A sheet of Br2 Cl2 Mn1 Ni1 in #12 (2 layers) was studied in r2SCAN+rVV10, where its largest single-site spin moment (m_max) equals 4.441 Bohr magnetons. Within DFT-LDA, Fe1 I4 Ni1 in #11 is found to have a largest single-site spin moment (m_max) of 3.492 Bohr magnetons.